{"formula": "GaN(0001) after 1.0 HCl per nm² adsorb on a surface having three Ga–NH2 and one Ga–NH3 per four top-layer Ga atoms", "case": "cell area 1.05 nm²", "xc": "HSE06//r2SCAN+rVV10", "remark": "a rebuilt layer, which a real surface needn't reach; the polar slab has an unscreened field", "valence band maximum of the slab's upper half relative to vacuum [eV]": -6.47, "lowest unoccupied eigenvalue of the upper half of the slab, aligned to the vacuum level [eV]": -2.21}